First-principles data

| compound | space group | functional | compressional wave speed in the polycrystal [km/s] | S-wave velocity V$_S$ of the polycrystalline aggregate [km/s] | Θ$_D$ (elastic) [K] |
|---|---|---|---|---|---|
| N3 P1 Zn2 | Cmc2$_1$ | r²SCAN, from the elastic constants | 7.87 | 4.40 | 666 |
| Li2 N2 Zr1 | P$\bar{3}$m1 | r²SCAN, from the elastic constants | 8.36 | 5.28 | 793 |